Simulation summary

At the PBEsol level, the band of the rock of CH3 bonded to Si (the highest in wavenumber of 3 such; 3 modes per cell) at the reacting site before the step O-SiMe3* + ZrCl4 → O-ZrCl3* + SiMe3Cl (earlier: SiMe3(NMe2) binds at O-H and loses NMe2 as HNMe2) on α-cristobalite SiO2(101) with 4.9 single silanols per nm² (1.6 nm² cell) (remark: not checked against measurements) shows an infrared intensity per cell for polarization perpendicular to the surface of 40 km/mol.